| Compound | Symmetry | Case | Theory | Remark | Result |
|---|---|---|---|---|---|
| C$_{10}$H$_{10}$Cl$_{2}$CdN$_{6}$O$_{2}$ | P$\bar{1}$ | at p = 1 GPa | DFT (LDA) | - | theoretical min. direct gap 2.312 eV |
| CeReIn5 | P4/mmm | - | DFT-PBEsol | - | net magnetization 0.09 μB per atom |
| CoNiCl$_{6}$ | P$\bar{3}$1m | +3% [0001] uniaxial strain | rev-vdW-DF2+SOC | - | largest atomic spin magnetic moment 0.760 Bohr magnetons; maximum absolute site-resolved orbital moment m$_{orb}$ 0.062 Bohr magnetons |
| Cd$_{2}$STe | R3m | R3m ordering, 38% unlike pairs | DFT-HSE06 | - | V/N 30.2 Å³ per atom |
| MnRuP | P-62m | - | DFT-HSE06 | not the ground state | density of electronic states g(E) within roughly 0.2 eV on either side of the Fermi level 0.132 states/eV per atom; spin polarisation near the Fermi level -36.58 %; largest atomic spin magnetic moment 4.129 Bohr magnetons |
| H$_{4}$MnSb$_{3}$NS$_{6}$ | R3 | lattice fixed to that of H$_{4}$MnAs$_{3}$NS$_{6}$ | DFT-r2SCAN | - | net magnetization 0.33 μB per atom |
| YHf$_{4}$Mn$_{5}$ | P4/mmm | - | PET-OMat-S (machine-learned potential) | - | E$_{form}$ -0.07 eV/atom |
| Na$_{2}$LaYSe$_{4}$ | P2/m | - | BLYP | doubtful: it includes the strain energy of another functional's geometry | E$_{form}$ -1.91 eV/atom |